DFT results

Within HSE06, Br2 H1 K1 (space group P6$_3$/mmc) is found to have a cell length a of 5.178 angstrom, a length of lattice vector c of 12.88 angstrom, a density of 2.220 g/cm³, a ⟨d$_{NN}$⟩ of 2.110 angstrom and a separation of the closest pair of atoms of 1.695 angstrom.
ordered Mg$_{1.5}$Cd$_{0.5}$SnO$_4$ (space group Imm2) was studied in r2SCAN, where its cell length a equals 6.141 angstrom, its unit-cell parameter b equals 6.311 angstrom and its length of lattice vector c equals 8.770 angstrom.
Within HSE06, Te replacing Se (site 2 of 3) in P1 Se3 Sr1 (space group P2$_1$/c) (site fraction 1/24) is found to have a cell length a of 7.109 angstrom, a unit-cell parameter b of 7.879 angstrom, a length of lattice vector c of 12.02 angstrom, an average distance from the dopant site to its nearest neighbor of 2.430 angstrom and a change in cell volume per atom of 0.885 %.
Hf replacing Sc (next to 3 In, 3 Sb and 2 Sc) in In3 Sb3 Sc10 (space group P-62m) (site fraction 1/20) was studied in PBEsol, where its cell length a equals 8.343 angstrom, its length of lattice vector c equals 5.975 angstrom, its average bond length at the dopant site (8 nearest neighbors) equals 2.970 angstrom and its change in cell volume per atom equals -0.250 %.
Within r2SCAN, Cd replacing Ca in calcium scandate (space group Cmcm) (site fraction 1/6) is found to have a cell length a of 3.107 angstrom, a unit-cell parameter b of 10.27 angstrom, a length of lattice vector c of 10.38 angstrom, an average bond length at the dopant site (6 nearest neighbors) of 2.395 angstrom and a change in cell volume per atom of -0.136 %.
Tl substituting for In (site 2 of 3) in In2GaAlSb4 (space group P-4m2) (1 in 8) was studied in r2SCAN, where its cell length a equals 4.496 angstrom, its length of lattice vector c equals 25.48 angstrom, its average bond length at the dopant site (4 nearest neighbors) equals 2.855 angstrom and its change in cell volume per atom equals 0.353 %.
Within r2SCAN, Al1 Pd1 Ti1 (space group P6$_3$/mmc) is found to have a cell length a of 4.453 angstrom and a length of lattice vector c of 5.313 angstrom.
Within r2SCAN, Ga substituting for Au in Au4Cu4Ge (space group I4/mmm) (1 in 12) is found to have a cell length a of 8.489 angstrom, a length of lattice vector c of 3.714 angstrom, an average bond length at the dopant site (12 nearest neighbors) of 2.804 angstrom and a change in cell volume per atom of -0.689 %.
Pb replacing Mn in Cs1 Mn1 Te2 (space group P-1) (site fraction 1/8) was studied in r2SCAN, where its cell length a equals 4.017 angstrom, its unit-cell parameter b equals 7.446 angstrom, its length of lattice vector c equals 10.75 angstrom, its average bond length at the dopant site (5 nearest neighbors) equals 3.044 angstrom and its change in cell volume per atom equals 3.025 %.
Within r2SCAN, Pd replacing Si in C40 chromium disilicide (space group P6$_2$22) (site fraction 1/18) is found to have a cell length a of 4.423 angstrom, a length of lattice vector c of 6.277 angstrom, an average bond length at the dopant site (10 nearest neighbors) of 2.545 angstrom and a change in cell volume per atom of 1.977 %.
Co2 Hf1 Si2 (space group I4/mmm) was studied in r2SCAN, where its cell length a equals 3.699 angstrom and its length of lattice vector c equals 9.548 angstrom.
Al1 Ba1 (space group R-3m) was studied in r2SCAN, where its cell length a equals 4.578 angstrom and its length of lattice vector c equals 28.05 angstrom.
Within r2SCAN+rVV10, Pd replacing Sb (3-fold site) in stibnite antimony trisulfide (space group Pnma) (site fraction 1/16) is found to have a cell length a of 11.41 angstrom, a unit-cell parameter b of 3.890 angstrom, a length of lattice vector c of 10.91 angstrom, an average bond length at the dopant site (3 nearest neighbors) of 2.318 angstrom and a change in cell volume per atom of -1.847 %.
Ga replacing Al in Al2 Cu1 Ir1 (space group Fm-3m) (site fraction 1/16) was studied in r2SCAN, where its cell length a equals 5.974 angstrom, its average bond length at the dopant site (8 nearest neighbors) equals 2.592 angstrom and its change in cell volume per atom equals 0.167 %.
Within PBEsol, Ge substituting for In in InBi (space group P4/nmm) (1 in 16) is found to have a cell length a of 4.909 angstrom, a length of lattice vector c of 4.827 angstrom, an average bond length at the dopant site (12 nearest neighbors) of 3.423 angstrom and a change in cell volume per atom of -0.632 %.
Within r2SCAN, Pt substituting for Pd in TaPd (space group P4/nmm) (1 in 16) is found to have a cell length a of 3.290 angstrom, a length of lattice vector c of 6.068 angstrom, an average bond length at the dopant site (14 nearest neighbors) of 2.952 angstrom and a change in cell volume per atom of 0.104 %.